Formula & Space group & Case & Method & Ordering energy by a learned potential, in cells that it relaxed and DFT didn't [meV per atom] \\
\hline
Tc4RuB2 & C2/c & pair: Ru Tc & a learned potential, in random cells that it relaxed and DFT didn't & -2 \\